Task: estimate the MACE-MPA-0 (machine-learned potential) result for ordered Rh$_{5}$Si$_{0.5}$Ge$_{2.5}$ [Pm].
Answer: shear modulus (Hill average) 70.02 GPa, Young's modulus (Hill average) 187.3 GPa, highest zone-centre vibration of the computed cell 320.0 cm⁻¹, energy of mixing from Rh5Si3 and Rh5Ge3 in the Pbam structure 5.322 meV/atom, Poisson's ratio (Hill average) 0.338 and longitudinal speed of sound in a polycrystal 5.254 km/s

Q: What does MACE-MPA-0 (machine-learned potential) give for Pt9LiAg2 [P-3m1]?
A: The shear modulus (Hill average) is 62.56 GPa, the Young's modulus (Hill average) is 168.4 GPa, the highest zone-centre vibration of the computed cell is 326.4 cm⁻¹, the energy of mixing from Pt3Ag and Pt3Li in the Pm-3m structure is 12.67 meV/atom, the Poisson's ratio (Hill average) is 0.346 and the longitudinal speed of sound in a polycrystal is 3.872 km/s.

Task: estimate the PET-OMAD-S (machine-learned potential) result for K4Pt2TeSe3 [Cm].
Answer: shear modulus (Hill average) 13.25 GPa, Young's modulus (Hill average) 34.33 GPa, highest zone-centre vibration of the computed cell 208.9 cm⁻¹, energy of mixing from K2PtTe2 and K2PtSe2 in the Immm structure 9.116 meV/atom, Poisson's ratio (Hill average) 0.295 and longitudinal speed of sound in a polycrystal 2.895 km/s

Q: What does PBEsol give for ScAgS$_{2}$ [P3m1]?
A: The shear modulus (Hill average) is 21.68 GPa, the Young's modulus (Hill average) is 59.64 GPa, the elastic constant C11 is 115.0 GPa, the elastic constant C12 is 53.79 GPa, the elastic constant C13 is 64.84 GPa and the elastic constant C33 is 126.1 GPa.

Q: What does PET-MAD-S 1.6 (machine-learned potential) give for PdAu2In6 [Immm]?
A: The shear modulus (Hill average) is 16.56 GPa, the Young's modulus (Hill average) is 45.95 GPa, the Poisson's ratio (Hill average) is 0.388, the longitudinal speed of sound in a polycrystal is 3.083 km/s, the transverse speed of sound in a polycrystal is 1.321 km/s and the elastic Debye temperature is 156.0 K.

Task: estimate the MACE-MPA-0+D3(BJ) (machine-learned potential) result for ordered Ga$_{0.5}$Al$_{0.5}$Se$_{0.5}$S$_{0.5}$ [P$\bar{3}$m1].
Answer: shear modulus (Hill average) 21.01 GPa, Young's modulus (Hill average) 52.95 GPa, elastic constant C11 103.6 GPa, elastic constant C12 34.77 GPa, elastic constant C13 15.51 GPa and elastic constant C33 38.65 GPa

Q: What does PET-OMat-S (machine-learned potential) give for Sc2SnS4 [P4/mmm]?
A: The shear modulus (Hill average) is 42.50 GPa, the Young's modulus (Hill average) is 106.6 GPa, the elastic constant C11 is 168.7 GPa, the elastic constant C12 is 13.90 GPa, the elastic constant C13 is 27.48 GPa and the elastic constant C33 is 174.2 GPa.

Q: What does PET-MAD-S 1.6 (machine-learned potential) give for VRu2Zn [P4/mmm]?
A: The shear modulus (Hill average) is 80.89 GPa, the Young's modulus (Hill average) is 213.1 GPa, the elastic constant C11 is 338.7 GPa, the elastic constant C12 is 155.9 GPa, the elastic constant C13 is 128.0 GPa and the elastic constant C33 is 265.5 GPa.

Task: estimate the PET-MAD-S 1.6 (machine-learned potential) result for YSi [P2$_{1}$/m].
Answer: shear modulus (Hill average) 61.34 GPa, Young's modulus (Hill average) 144.2 GPa, Poisson's ratio (Hill average) 0.176, longitudinal speed of sound in a polycrystal 5.907 km/s, transverse speed of sound in a polycrystal 3.706 km/s and elastic Debye temperature 435.2 K

Task: estimate the SevenNet-l3i5 (machine-learned potential) result for La$_{2}$Y$_{2}$BiSb [Imma].
Answer: shear modulus (Hill average) 14.35 GPa, Young's modulus (Hill average) 39.65 GPa, highest zone-centre vibration of the computed cell 155.7 cm⁻¹, energy of mixing from LaYBi and LaYSb in the P4/nmm structure 2.002 meV/atom, Poisson's ratio (Hill average) 0.382 and longitudinal speed of sound in a polycrystal 3.310 km/s

Q: What does HSE06 give for BaPt$_{2}$Au$_{3}$ [P6/mmm]?
A: The shear modulus (Hill average) is 43.55 GPa, the Young's modulus (Hill average) is 115.9 GPa, the elastic constant C11 is 146.8 GPa, the elastic constant C12 is 80.28 GPa, the elastic constant C13 is 93.05 GPa and the elastic constant C33 is 228.9 GPa.

Q: What does SevenNet-l3i5 (machine-learned potential) give for ordered Mg$_{0.25}$Zn$_{0.75}$Se$_{0.25}$S$_{0.25}$Te$_{0.5}$ [C2]?
A: The shear modulus (Hill average) is 19.58 GPa, the Young's modulus (Hill average) is 51.91 GPa, the highest zone-centre vibration of the computed cell is 310.1 cm⁻¹, the energy of mixing from MgZn3Se2Te2 and MgZn3S2Te2 in the Pmm2 structure is 0.634 meV/atom, the Poisson's ratio (Hill average) is 0.326 and the longitudinal speed of sound in a polycrystal is 4.061 km/s.

Q: What does PET-OMAD-S+D3(BJ) (machine-learned potential) give for Sn$_{2}$BiSbSe$_{5}$ [Cm]?
A: The shear modulus (Hill average) is 16.87 GPa, the Young's modulus (Hill average) is 44.87 GPa, the Poisson's ratio (Hill average) is 0.330, the longitudinal speed of sound in a polycrystal is 3.148 km/s, the transverse speed of sound in a polycrystal is 1.585 km/s and the elastic Debye temperature is 177.6 K.

Task: estimate the PET-OMat-S (machine-learned potential) result for Zr2MoSi6 [C222].
Answer: shear modulus (Hill average) 100.6 GPa, Young's modulus (Hill average) 243.6 GPa, Poisson's ratio (Hill average) 0.211, longitudinal speed of sound in a polycrystal 7.188 km/s, transverse speed of sound in a polycrystal 4.351 km/s and elastic Debye temperature 574.0 K

Q: What does MACE-MPA-0 (machine-learned potential) give for Hg2Zn3Se4Te [Imm2]?
A: The shear modulus (Hill average) is 17.79 GPa, the Young's modulus (Hill average) is 47.35 GPa, the Poisson's ratio (Hill average) is 0.331, the longitudinal speed of sound in a polycrystal is 3.350 km/s, the transverse speed of sound in a polycrystal is 1.685 km/s and the elastic Debye temperature is 186.2 K.

Q: What does PET-OMat-S (machine-learned potential) give for KMgSbCl6 [P312]?
A: The shear modulus (Hill average) is 6.07 GPa, the Young's modulus (Hill average) is 16.04 GPa, the elastic constant C11 is 31.99 GPa, the elastic constant C12 is 18.38 GPa, the elastic constant C13 is 9.25 GPa and the elastic constant C33 is 14.18 GPa.